PBEsol with a finer k-mesh on r2SCAN+rVV10 geometries predicts that a wurtzite AlN(0001) slab between two WSi₂(110) contacts held at equal potential (8 cation planes thick, tetragonal WSi2 strained to fit the film, abrupt single-domain model, polarized from bottom to top, with one N moved from the film's outermost layer into the electrode at the bottom interface, one per 75 Å², neutral cell) (remark: not checked against measurements; an electrode reconstructed) has a reaction energy for nitrogen transfer from the film into the electrode of 2.77 eV.
PBEsol on r2SCAN+rVV10 geometries gives a free-standing (011) slab of polar orthorhombic (Pca21) Hf₀.₅Zr₀.₅O₂ with 8 cation layers (polar c axis, layer-by-layer Hf/Zr ordering, 2 adsorbed H₂O per face per 37 Å² surface unit cell) (remark: the same calculation in r2SCAN+rVV10 missed its lab check; includes the effect of the field from its faces' net charge; the bare film is only metastable; it may have no barrier to the lower form; only metastable) an adsorption energy per H₂O relative to the bare film (negative if favorable) of -1.580 eV.
HSE06 gives the Ca_Al-Ga_Al associate in wurtzite aluminum nitride (P6₃mc, no. 186) (charge +1, spin 1, about C1 symmetry, nucleus: N with 2 Al at 1.90 to 1.93 Å, 1 Ga at 1.95 Å and 1 Ca at 2.22 Å, with the most spin) a nitrogen-14 hyperfine interaction tensor eigenvalue closest to zero of -5.77 MHz, a ¹⁴N principal hyperfine coupling constant (middle by magnitude) of -6.05 MHz, a principal ¹⁴N hyperfine coupling constant of largest magnitude of 48.1 MHz and a core-polarization contribution to the ¹⁴N isotropic hyperfine coupling constant of -17.9 MHz.
r2SCAN gives ZrO₂, polar orthorhombic phase (Pca21) (coherent (nucleation-free) switching through Pbcm, oxygen shifting across the cation planes, (101) film, +2% biaxial strain) (remark: not checked against measurements) a barrier height for polarization switching of 175.0 meV per formula unit and a P_s = ΔP/2 along the c axis of 72.2 μC/cm2.
HSE06 gives an interstitial O2 molecule in amorphous In-Ga-Zn oxide (In:Ga:Zn = 3:1:1) (remark: a learned potential made the glass; not checked against measurements, and a related check on crystals missed) a standard deviation across sites adjacent to voids of the effective correlation energy U of 0.38 eV.
harmonic transition-state theory on rev-vdW-DF2 predicts that MoP(PF₃)* decomposition to Mo(PF₃)* + P* over Mo/N-terminated β-Mo₂N(001) (remark: this method missed its lab check on barriers; the saddle has no imaginary mode on a rigid slab; the barrier may be too low, as DFT didn't follow the whole path) has a log₁₀ of the forward rate constant k_f (s⁻¹) at 200 °C of 2.9, a log₁₀ of the forward rate constant k_f (s⁻¹) at 300 °C of 4.6, a log₁₀ of the forward rate constant k_f (s⁻¹) at 400 °C of 5.9 and a log10 of the reverse rate constant in s⁻¹ at 300 °C, per site at unit coverages of 5.1.
PBEsol gives C diffusion in the fcc Ir matrix, away from grain boundaries (remark: the same calculation in r2SCAN missed its lab check) a total activation energy for diffusion of 1.73 eV.
r2SCAN gives the point defect Taᵢ in hexagonal lanthanum oxide (in the energetically most favorable arrangement on its migration route) (remark: a rival form or path lies close; not checked against measurements) a relaxation volume in charge state +2 with the Fermi level at the valence band maximum of 17.8 Å^3 and a V_rel (q = +2, E_F = CBM) of 18.4 Å^3.
r2SCAN molecular dynamics gives the recoil ejection of H from the surface of surface obtained by adding 7.2 H atoms per nm² to bare Mo(110) (outermost H atom with 3 H-Mo bonds to the surface, 3.318 eV recoil along the outward surface normal, 0.84 nm² cell, 0 K, single trajectory) an outward z-displacement of H at time 2.19 fs of 0.54 Å, an outward z-displacement of H at time 4.73 fs of 1.07 Å, an outward z-displacement of H at time 7.45 fs of 1.50 Å, an outward z-displacement of H at time 12.22 fs of 2.02 Å and an outward z-displacement of H at time 19.29 fs of 2.52 Å.
PBEsol on HSE06 geometries predicts that the point defect Ca_Ga in β-gallium oxide (charge 0, spin 1/2, on the Ga site with 6 O at a mean 2.00 Å, about C1 symmetry, nucleus: Ca with 6 O at 2.14 to 2.32 Å, part of the defect, 2.32 Å from the atom with the most spin) (remark: the isotropic part lacks core polarization) has an A_iso(⁴³Ca) of 1.89 MHz and an anisotropic ⁴³Ca hyperfine constant b (A∥ = a + 2b) of -0.15 MHz.
DD-PBE0 on HSE06 geometries predicts that interstitial Ir in wurtzite GaN (P63mc) (charge 0, spin 1/2, about Cs symmetry, nucleus: Ga with 4 N at 1.91 to 2.06 Å and 1 Ir at 2.43 Å, 2.43 Å from the atom with the most spin, mean of 2 alike) (remark: the isotropic part lacks core polarization) has an isotropic hf interaction constant a of ⁶⁹Ga of -91.6 MHz and a ⁶⁹Ga anisotropic hyperfine parameter b (A∥ = a + 2b) of 4.80 MHz.
HISS predicts that the C_N-V_N associate in β-silicon nitride (3-fold Si-coordinated N site (mean distance 1.73 Å) and 3-fold Si-coordinated N site (mean distance 1.74 Å), total magnetic moment 1 μB for q = +1 and 0 μB for q = 0, metastable configuration for q = +1) (remark: one charge is never the lowest (negative U); such values missed their lab check) has an E(q = +1, R_eq of q = 0) − E(q = +1, R_eq of q = +1) of 1.11 eV and an E(q = 0, R_eq of q = +1) − E(q = 0, R_eq of q = 0) of 1.34 eV.
r2SCAN predicts that interfacial Bi in the Mo(110)/SiO₂(0001) coincidence interface (crystalline SiO₂, α-quartz structure, O-terminated) (minimum-energy interstitial site, 1 solute atom/1.19 nm², supercell matching 17:6 surface cells, rotation θ = 4.7°, ε(SiO₂) = -0.9%, -4.3%) (remark: not checked against measurements; an idealized interface, with no sites tried inside the SiO2; the partner has distorted) has an E_seg relative to a substitutional site in bulk Mo (negative if bound) of -1.88 eV.
ωB97M-V//r2SCAN+rVV10 gives the reaction Cu(SMe2)2* + Cl* → Cu vacancy + CuCl(SMe2)2(g) at a top Cu atom (originally bonded to 3 Cl) on CuCl (110) surface (cell area 1.60 nm²) (remark: not checked against measurements; the whole slab distorted, so it may not be the real surface) an energy cost of releasing the etch product from the surface into the gas phase of 2.18 eV.
HSE06 gives the Ti_Hf-V_Hf associate in hafnon (hafnium silicate) (most stable configuration of each charge state) (remark: not checked against measurements) a (0/-2) thermodynamic transition level above the valence band edge of 1.77 eV, a rate of change with pressure of E_T − E_V for the (0/-2) level of 14 meV/GPa and a pressure coefficient of E_C − ε(0/-2) of 11 meV/GPa.
HSE06 on r2SCAN geometries gives an O atom (bonded to 3 In and 1 Ga at 1.98 to 2.32 Å) in indium gallium oxide (amorphous, 3 In per 1 Ga) (undefected host, quenched structure no. 6) (remark: such values missed their lab check; a learned potential made the glass) a ¹⁷O quadrupole coupling constant (C_Q) of 3.13 MHz.
r2SCAN predicts that Rh interstitial in hydrogenated amorphous silicon carbonitride (a-SiCN:H, 21 at.% H) (net charge -1, mean of per-cell minimum-energy sites) (remark: the glass is a bond-switching model; the guest binds to a flaw of the glass in some cells) has a Rh Bader charge of -0.69 e and a spin moment of the whole cell (N↑ − N↓) of 0.0 μ_B.
HSE06 on r2SCAN geometries predicts that an O atom (bonded to 3 In and 1 Ga; 3.51 Å from the defect) at interstitial H (charge -1; as H on metal; nearest metals Ga at 1.6 Å, In at 2.3 Å, In at 2.9 Å, In at 3.5 Å and In at 3.6 Å) in indium gallium oxide (amorphous, 2 In per 1 Ga) (remark: such values missed their lab check; a learned potential made the glass; usually not the lowest form at this charge; includes a lasting rearrangement of the glass; the sign means little, as η is near 1) has a ¹⁷O quadrupole coupling constant (C_Q) of -2.73 MHz.
PBEsol predicts that vacancy-mediated Y diffusion on the B sublattice in boron nitride (BN) (F4̄3m, no. 216) (path: the lowest for long-range travel, charge -3) (remark: not checked against measurements) has a migration energy of 4.51 eV, an activation volume for migration (positive when the barrier increases with pressure) of 0.9 Å^3, a rate of change of the diffusion barrier with equibiaxial tensile strain in the (001) plane, lowest value over orientations of -147 meV/%, a highest slope of migration energy vs. tensile biaxial strain in the (001) plane among hop orientations of 196 meV/%, a (∂E_m/∂ε)_min over orientations, uniaxial stress along [110], tension positive of -224 meV/% and a max. dE_m/dε over orientations (uniaxial stress ∥ [110], tensile ε > 0) of 223 meV/%.
ωB97M-V//ωB97X-D3(BJ) predicts that the gas-phase dissociation YEt2(NH2)⁻ (rearranged) → YEt(NH2)⁻ + C2H5 (remark: not checked against measurements) has a 0 K dissociation energy of 2.26 eV.
r2SCAN predicts that an In atom (bonded to 5 O; 3.49 Å from the defect) at an O vacancy holding two H (charge +2; as one H on metal and a hydroxyl; the missing O was bonded to 3 In; nearest metals In at 2.0 Å, In at 2.3 Å, In at 2.7 Å, Zn at 2.8 Å and In at 3.5 Å) in amorphous In-Zn oxide (In:Zn = 5:1) (remark: such values missed their lab check, which had only other elements; a learned potential made the glass) has a C_Q(¹¹⁵In) of -115 MHz and an asymmetry parameter of the nuclear quadrupole interaction of 0.74.
PBEsol predicts that the band of the scissor of SiH2 bonded to two O (mixed with the bend of OH bonded to Ga and In; one mode per cell) at the reacting site after the step O-SiH2(NEt2)* + H2O → O-SiH2(OH)* + HNEt2 (earlier: SiH2(NEt2)2 binds at O-H and loses NEt2 as HNEt2) on InGaZnO₄ (amorphous, surface OH: 6.9 nm⁻²) (simulation cell of 1.2 nm²) (remark: not checked against measurements; one small patch, and a learned potential made the glass; the product may have lower forms; rough, from few k-points) has a per-cell infrared absorption intensity summed over x and y in the surface plane of 60 km/mol.
optB88-vdW//rev-vdW-DF2 predicts that the dissociation of adsorbed AlH(CH₃)₂ into adsorbed AlH(CH₃) and CH₃ on the Al/Ir-terminated IrAl(110) surface bearing 7.8 Cl atoms per nm² (A = 1.02 nm²) (remark: the same calculation in rev-vdW-DF2 missed its lab check on clean surfaces' barriers; the layer rearranges into a higher form than its reference, and a lower one may exist; the saddle has no imaginary mode on a rigid slab; the surface itself rearranges; the barrier may be too low, as DFT didn't follow the whole path) has an E_TS − E(separately adsorbed products) of 1.04 eV.
r2SCAN gives an O atom (bonded to 4 In; 3.55 Å from the defect) at an O vacancy (charge +2; the missing O was bonded to 3 In and 1 Zn; nearest metals In at 2.2 Å, In at 2.4 Å, In at 2.4 Å, Zn at 2.9 Å and Ga at 3.5 Å) in amorphous mixed oxide of indium, gallium and zinc in the atomic proportions 2:1:1 (remark: not checked against measurements; a learned potential made the glass; includes a lasting rearrangement of the glass; without the cell's charged background, about 0.2 eV higher per unit of positive charge; with the core hole its sign may differ) an initial-state chemical shift of the O 1s binding energy from its mean in the defect-free film of 0.18 eV and an O 1s binding energy shift without final-state effects, relative to the same atom in the absence of the defect of 0.23 eV.
HSE06 predicts that a Si vacancy near the heterointerface of Si₀.₅Ge₀.₅ coherently grown on Si(001) (Si side of interface 1, 7.5 Å in, site bound to 4 Si) (remark: one site in one model; one charge is only metastable; this method missed its lab check) has a vertical charge transition level above the Si₀.₅Ge₀.₅ VBM (charge +2 → +1) of -0.30 eV, an E_rel (q: +2 → +1, after the vertical transition) of 0.11 eV and a ΔQ (+2/+1) of 4.1 amu^½ Å.
rev-vdW-DF2//r2SCAN+rVV10 predicts that the reaction Al* + 3 F* + 3 SiBr4(g) → Al vacancy + AlBr3(g) + 3 SiFBr3(g) at a top Al atom (originally bonded to 6 F) on six-coordinate site of α-AlF₃(011̄2) (cell area 1.92 nm²) (remark: r2SCAN+rVV10 missed its lab check on which materials etch) has an energy of the overall reaction per atom removed of 4.10 eV.
BEEF-vdW on rescaled rev-vdW-DF2 geometries gives penetration of atomic fluorine into the silicon-terminated (011) surface of PtSi (b<a<c axes, F at 1.3 atoms per nm², from the minimum-energy site in the 0–2.37 Å depth range to the minimum-energy site in the 2.37–4.73 Å depth range) (remark: not checked against measurements) an overall electronic energy barrier (w/o ZPVE) of 1.82 eV.
r2SCAN gives the point defect Pd_Ga in luzonite Ga₀.₇₅Al₀.₂₅As (chemically ordered alloy) (remark: this charge state isn't settled) a QTAIM charge of the Pd atom with the defect in the 0 charge state of -0.07 e and a QTAIM charge of the Pd atom with the defect in the -1 charge state of -0.09 e.
PBEsol on r2SCAN geometries gives Ca migration by the vacancy mechanism in Ta (Im-3m) (on Ta's site, paired with a vacancy of Ta) (remark: the same calculation in r2SCAN missed its lab check on differences between solutes; may not be converged with the cell's size) a diffusion activation energy at the equilibrium vacancy concentration of 3.19 eV and an activation energy for diffusion with a frozen-in vacancy concentration of -0.08 eV.
RPBE on r2SCAN geometries gives Sb migration by the vacancy mechanism in Ti3SiC2 (P63/mmc) (on Si's site, paired with a vacancy of Si) (remark: not checked against measurements) an E_b(solute–vacancy), with E_b > 0 for attraction of 0.09 eV.
HSE06 on r2SCAN geometries predicts that a Ga atom (neighbours O at 1.82, 1.86 and 1.90 Å; H at 1.58 Å; nearest metal Ga at 2.96 Å; 1.58 Å from the defect) at an O vacancy holding one H (charge +1; as H on metal; the missing O was bonded to 1 Ga and 2 Zn; nearest metals Ga at 1.7 Å, Zn at 2.0 Å, Zn at 2.1 Å, Ga at 3.0 Å and Zn at 3.4 Å) in amorphous Ga-Zn oxide (Ga:Zn = 1:2) (remark: such values missed their lab check; a learned potential made the glass) has a ⁷¹Ga C_Q of -17.3 MHz and an asymmetry parameter of the nuclear quadrupole interaction of 0.89.
r2SCAN+rVV10 gives Ni/Zr(0001) (single adatom, B step, triangular microfacet) (remark: the adatom is metastable, as it's lower once it enters or rearranges the surface; the slab's magnetism may be an artefact) an adsorption energy difference between the foot of the step and the terrace (step minus terrace, negative if the step is favored) of -0.578 eV.